Within r2SCAN+SOC, Pt₄In(1 0 0) in I4/m, tetragonal (slab thickness = 9.4 Å) is found to have a work function φ of 5.0 eV.
RuAgO₄(0 1 0) in P1̄, triclinic (slab thickness = 14.4 Å) was studied in r2SCAN+D3(BJ)-ATM, where its work function φ equals 5.6 eV.
Mn₂CoAl(1 1 0) in P4mm, tetragonal (slab thickness = 8.0 Å) was studied in BEEF-vdW, where its work function φ equals 4.7 eV.
TaNb₂Al(1 1 0) in P4/mmm, tetragonal (slab thickness = 9.5 Å) was studied in DFT (PBEsol), where its work function φ equals 4.8 eV.
Within DFT (r2SCAN), the (11-20) surface of CaZn in R-3m (4.3 Å film) is found to have a work function φ of 3.0 eV.
Within DFT (r2SCAN), a (112̄0)-oriented film of Zr₄CSb₂As (approx. thickness 7 Å, Sn instead of the outermost Sb) is found to have a work function φ of 3.9 eV.
Within DFT (r2SCAN), a (110)-oriented film of MgZrPd₂ (film thickness ~9 Å) is found to have a work function φ of 3.9 eV.
Pt₃Ag₂(0001) in P3̄m1, trigonal (slab thickness = 11.8 Å) was studied in hybrid DFT (HSE06) (remark: doubtful), where its work function φ equals 5.8 eV.
A (100)-oriented film of Pt₃Ni (film thickness ~8 Å) was studied in HISS (remark: doubtful), where its work function φ equals 5.3 eV.
Within DFT (PBEsol), AlB2-type vanadium diboride(101̄1) (slab thickness = 7.8 Å) is found to have a work function φ of 4.7 eV. As measured, VB2 (P6/mmm) has a work function of 3.98 eV (extrapolated to 0 K from linear high-temperature dependence).
A (100) film of MnAl (about 8 Å thick (on the ordered crystal's own axes), with Sn for the outermost Al) was studied in DFT-LDA, where its work function φ equals 4.5 eV.
Ni₄Au₃(1 0 0) in I4/mmm, tetragonal (slab thickness = 6.9 Å) was studied in vdW-DF2, where its work function φ equals 4.7 eV.